Simulation summary

HSE06 predicts that Cd₃Hg₂Zn₃S₈ [No. 156] has a formation energy from the elements of -0.65 eV per atom.